Simulation summary

r2SCAN0 run on MgCd2Se2Te in Imm2, at the lattice parameters of MgZn2Se2Te finished: calculated smallest direct gap = 3.325 eV
r²SCAN run on FrAu2CuSe2 in C2/m, -1% uniaxial strain along [010] finished: calculated smallest direct gap = 1.767 eV